Calculated properties

At the PET-OMat-S (machine-learned potential) level, a nanosheet of gallium(II) selenide (GaSe) (+1.5% in-plane biaxial strain) shows an energy relative to the unstrained cell of 3.675 meV/atom and a mean in-plane stress, positive in tension of 1.192 N/m.
According to PET-MAD-S 1.6 (machine-learned potential), WPCl [P-6m2] (remark: doubtful: it includes the strain energy of another functional's geometry) has an energy of formation of 0.00 eV per atom.
At the r²SCAN+SOC level, GaAlBi2 [P3m1] shows a density of states within about 0.2 eV of the Fermi level of 0.061 states/eV per atom.
At the MACE-MPA-0 (machine-learned potential) level, Mg<sub>4</sub>As<sub>2</sub>O<sub>9</sub> [P-3c1] (P-3c1 site ordering, fraction of unlike pairs = 67%) shows an energy relative to the P-3c1 order with 50% unlike pairs of 89.10 meV/atom.